Calculated properties

When the etch step (*Si)3Si(OCH3) + HF(g) → (*Si)2SiF(OCH3) + *SiH (HF breaking the Si-Si back bond) on (111) surface of silicon with every outermost atom terminated by a single hydrogen atom (1.15 nm² cell) is calculated with RPBE//r²SCAN+rVV10 (remark: r2SCAN+rVV10 missed its lab check on barriers), the activation energy from the adsorbed state is 2.01 eV, the TS energy relative to isolated reactants is 1.83 eV and the reverse activation energy is 1.86 eV.
When an O atom (bonded to 1 In and 3 Zn; 3.40 Å from the defect) at an O vacancy with one H 3.0 Å away (charge -1; as H on metal; the missing O was bonded to 1 In and 3 Zn; the metals nearest to the vacant site are Zn at 1.4 Å, Zn at 1.5 Å, In at 2.1 Å, Zn at 2.5 Å and Zn at 3.2 Å) in amorphous In-Zn oxide (In:Zn = 1:3) is calculated with HSE06 on r²SCAN geometries (remark: such values missed their lab check; a learned potential made the glass; it may ionize in a larger cell; metals trap two of the electrons, and in HSE06 such forms are almost never as stable as charge +1), the C_Q(¹⁷O) is -1.47 MHz.
We ran RPBE//rev-vdW-DF2 on MoOCl3* → MoOCl2* + Cl* on Mo(110) already carrying 7.1 × 10¹⁴ CH3/cm² (1.12 nm² cell) (remark: the layer rearranges into a higher form than its reference, and a lower one may exist; the barrier may be too high, as the path starts above the reactants' lowest state; the saddle has no imaginary mode on a rigid slab; an earlier saddle may be higher) and found that its activation energy from the adsorbed reactant is 1.21 eV.
When gaseous NbO(OH)(OiPr)2 (name: hydroxodiisopropoxooxoniobium) is calculated with ωB97M-V//ωB97X-D3(BJ), the cation relaxation energy (E_relaxed − E_neutral geometry) is -0.68 eV.
When the transition state of the gas-phase oxidative addition IrCp + CH4 → IrH(CH3)Cp (singlet path, step 2 of 2) is calculated with ωB97X-D3(BJ), the magnitude of the imaginary wavenumber is 227 cm⁻¹, the d(Ir–H) of the additional bond between the reactants is 1.97 Å, the Mayer bond order of the extra iridium–hydrogen bond connecting the two reactant fragments is 0.20 and the sum of Hirshfeld atomic charges Σq over the fragment from reactant 1 is -0.13 e.
When an added O atom (bonded to 1 O at 1.41 Å, 1 Zn at 2.01 Å and 1 In at 2.33 Å; 6.2 Å into the amorphous InGaZnO4 from the interface) at interstitial O (charge +2; 6.2 Å into the amorphous InGaZnO4 from the interface) in a stack of amorphous SiO2/amorphous InGaZnO4 heterostructure is calculated with r²SCAN ΔSCF on HSE06 geometries (remark: atoms' shifts narrowly missed their lab check; one small model of the interface; includes a wider rearrangement of the stack; an unsure alignment; atoms move off their sites), the O 1s binding energy shift relative to the average inside the defect-free amorphous InGaZnO4 is 2.21 eV.
We ran ωB97M-V/SMD//B3LYP-D4 on the aqueous cleavage of the Zr-N bond of Zr(OH)3-NHZr(OH)3 (a cluster model of the oxidised surface of a nitride of Zr) by HF2⁻ (3 further explicit waters, etchant at 1 mol/L, a path on which the metal first binds the new group) (remark: this method missed its lab check; includes the metal's uptake of water; the metal may hold too few waters; forms with a further bridge, which can be much lower, were left out) and found that its ΔE_elec of the reactant complex vs. separated reactants is -214.7 kJ mol⁻¹, its electronic energy change from the separated reactants to the first transition state (forming the Zr-F bond) is -200.4 kJ mol⁻¹, its electronic energy of intermediate I1 (bond retained, non-aqua ligand newly attached to the metal) measured from the separated-reactant limit is -271.1 kJ mol⁻¹, its Eel(TS2, Zr–F forming) − Eel(separated reactants) is -238.7 kJ mol⁻¹, its ΔEel of INT2 vs. separated reactants (scissile bond intact, new non-aqua ligand on the metal) is -295.5 kJ mol⁻¹ and its ΔE(TS3, Zr–N cleavage) relative to isolated reactants is -229.3 kJ mol⁻¹.
When the W_Hf–V_O pair in baddeleyite-type HfO2 (charge -1, spin 3/2, on the O site with 3 Hf at a mean 2.08 Å, about C1 symmetry, nucleus: W with 5 O at 2.02 to 2.68 Å, part of the defect and with the most spin) is calculated with HSE06, the Voronoi spin population of the atom is 2.189 electrons, the atomic s spin population ρs (PAW sphere) is 0.147 electrons, the site-projected net spin of p character (PAW sphere) is 0.004 electrons, the d-projected spin magnetization within the atom's PAW sphere is 1.916 electrons and the f-projected spin magnetization within the atom's PAW sphere is 0.002 electrons.
We ran ωB97M-V//ωB97X-D3(BJ) on gaseous AsMe2(NiPr2) (name: (diisopropylamino)dimethylarsine) (remark: the ion is at best metastable) and found that its cation relaxation energy (E_relaxed − E_neutral geometry) is -0.40 eV.
When the cleavage of the Y–O bond by H3PO4 in water for the Y(OH)2(H2O)-OY(OH)2(H2O) cluster model of Y2O3 (3 further explicit waters, etchant at 1 mol/L, a path on which the metal first binds the new group) is calculated with LC-ωPBE-D3(BJ)/SMD//B3LYP-D4 (remark: this method missed its lab check; the change with temperature is unreliable; the metal has fewer neighbors than in many solids, so may react far more easily than its film; the metal may hold too few waters; ωB97M-V's barriers on metals are below measured ones; forms with a further bridge, which can be much lower, were left out), the log10 of the pseudo-first-order Eyring rate constant per bond in s⁻¹ at 80 °C and 1 mol/L etchant is 5.3.
When Hf migration by the vacancy mechanism in ZrN [Fm-3m] (on Zr's site, paired with a vacancy of Zr) is calculated with optB86b-vdW on r²SCAN geometries (remark: not checked against measurements), the solute–vacancy binding enthalpy at 0 K (positive when the pair is bound) is 0.05 eV.
When an O atom (neighbours Zn at 1.77 Å (which has 2 O), Zn at 1.91 Å (4 O), Zn at 1.92 Å (4 O); 3.07 Å from the defect) at an O vacancy (charge +2; the missing O was bonded to 1 Ga and 2 Zn; nearest metals Ga at 1.8 Å, Zn at 2.1 Å, Zn at 2.5 Å, Zn at 3.2 Å and Zn at 3.6 Å) in amorphous Ga-Zn oxide (Ga:Zn = 1:5) is calculated with r²SCAN with half a core hole (remark: such values missed their lab check; a learned potential made the glass), the O K-edge absorption onset shift relative to the same atom without the defect is -0.31 eV and the O K-edge NEXAFS centroid shift referenced to the same atom without the defect is 0.11 eV.